Compound	Symmetry	Functional	Remark	net magnetization [μ_B/atom]
tetragonal Sr2CoO3	P42/mcm	r²SCAN	the magnetic order is undecided	0.00
AlOF	I4/mmm	r²SCAN	-	0.00
cubic AcCrO3	Pm-3m	r2SCAN+U	-	0.00
tetragonal NaMn2GaO4	I-42m	r²SCAN	-	0.00
rock-salt MnO	Fm-3m	r2SCAN+U	-	0.00
tetragonal K3Mn2Cl7	I4/mmm	r2SCAN+U	-	0.00
tetragonal Y2Mn2GeSi	P4mm	r²SCAN	-	0.00
trigonal LaCo8Br	P-3	r²SCAN	the magnetic order is undecided	1.35